r2SCAN predicts that MoNb₅Sb₂ (space group P4̄m2) has a shear modulus of 98 GPa and an E-modulus of 251 GPa.
r2SCAN gives CrNiSi2 (space group R3) a D_calc of 5.95 g/cm³, an energy above the convex hull of competing phases of 84 meV/atom, a crystal binding energy relative to isolated atoms of 4.66 eV atom⁻¹ and a density of states at the Fermi level of 0.31 per eV per atom.
r2SCAN+rVV10 predicts that IrAsO₅ (space group P2₁2₁2) has a D_calc of 8.04 g/cm³, an energy above the convex hull of competing phases of 61 meV/atom, a crystal binding energy relative to isolated atoms of 4.56 eV atom⁻¹ and a density of states at the Fermi level of 0.23 per eV per atom.
HSE06 gives Cu₂Ge₃O₈ (space group C2/m) a calculated bandgap of 3.72 eV.
r2SCAN gives the (20-1) surface of Hf3TiN (space group C2/m) a surface energy of 2.00 J/m^2.
r2SCAN+U predicts that Ga₂Ni₂O₅ (space group C2/m) (remark: the magnetic order is undecided) has a maximum local moment m_max of 1.71 μ_B, a magnetisation μ_0M of 0.13 T and a lowest energy among non-FM spin configurations, referenced to FM of -58 meV per magnetic atom.
Experimentally, BaSi2 (Pnma) has a band gap of 1.3 eV (orthorhombic, BaSi2 type, 300 K, indirect; one of two listed values). r2SCAN+rVV10 gives orthorhombic barium disilicide (space group Pnma) a calculated bandgap of 0.96 eV.
r2SCAN+rVV10 gives ordered Hg₀.₆Cd₀.₄Te (space group P3m1) a formation energy from the elements of -0.30 eV atom⁻¹.
r2SCAN+rVV10 predicts that Y2MgZrSe6 (space group Fdd2) (no spin) has a formation energy from the elements of -1.81 eV atom⁻¹.
r2SCAN, harmonic predicts that sinoite (disilicon dinitride oxide) has a min. optical phonon freq. at Γ (DFT-r2SCAN, neg. if imag.) of 185 cm⁻¹, a highest q = 0 phonon frequency from the analytic part of the r2SCAN dynamical matrix of 1081 cm⁻¹, a softest cell-doubling zone-boundary phonon in r2SCAN (imaginary frequencies given as negative) of 87 cm⁻¹, a most negative vibrational frequency with the r2SCAN meta-GGA (0 if all frequencies are real) of 0 cm⁻¹, a maximum phonon energy ħω_max (r²SCAN) of 1228 cm⁻¹ and an avg. phonon freq. (DFT, r2SCAN) of 609 cm⁻¹.
r2SCAN+rVV10 gives CuGe₂Sb₂ (space group P3m1) a V/N of 25.6 A^3/atom.
r2SCAN gives InCu₃O₆ (space group Ia3̄) a V/N of 10.8 A^3/atom.
r2SCAN+rVV10 gives Cu3VS3 (space group P1) a D_calc of 4.93 g/cm³, an energy above the convex hull of competing phases of 132 meV/atom, a crystal binding energy relative to isolated atoms of 4.33 eV atom⁻¹ and a density of states at the Fermi level of 0.18 per eV per atom.
r2SCAN predicts that Au₅Cr (space group P3̄m1) has a magnetic moment of 0.76 μ_B/atom.
PET-OMat, harmonic, on a structure that the potential relaxed and DFT didn't predicts that LaCoHf2N4 (space group Cmcm) has a lowest Γ-point optical phonon frequency from a machine-learned potential (negative if imaginary) of 66 cm⁻¹, an ω_max(Γ) (MLIP, no LO-TO splitting) of 645 cm⁻¹, a lowest vibrational wavenumber among modes that double the unit cell (machine-learned force field, negative when imaginary) of -11 cm⁻¹ and a highest phonon frequency from a machine-learned interatomic potential of 648 cm⁻¹.
r2SCAN gives Sc3SiB4 (space group P-6m2) a V/N of 12.2 A^3/atom.